Simulation summary

1. CrMoO₄ (Cmm2): PBEsol magnetic moment 0.00 μB per atom
2. vacancy-ordered double perovskite Cs₂I₆Pt: PBEsol Poisson's ratio (Hill average) 0.269, longitudinal speed of sound in a polycrystal 1.837 km/s, transverse speed of sound in a polycrystal 1.033 km/s, elastic Debye temperature 100.2 K